Calculated properties

Task: estimate the DFT (r2SCAN) result for orthorhombic Ni2PdAs [Cmcm].
Answer: elastic modulus c11 227 GPa, elastic modulus c12 150 GPa, elastic modulus c13 155 GPa, elastic modulus c22 240 GPa, elastic modulus c23 146 GPa and elastic modulus c33 238 GPa

Task: estimate the r²SCAN+rVV10 result for Cs3SmP2S8 [P21/c].
Answer: elastic modulus c46 -2.0 GPa